First-principles data

| Compound | System | Theory | O–H bond length of the H with the most positive partial charge [Å] | Zero-point energy correction [kJ mol⁻¹] | Number of atoms directly bonded to the zinc atom |
|---|---|---|---|---|---|
| aqueous-phase [Zn(C5H7O2)(OH)(H2O)3] | octahedral, singlet, ligand bound by 2 carbonyl O; ligand, in any protonation state: acetylacetonate | B3LYP-D4/C-PCM with no outer waters | 0.970 | 509.4 | 6 |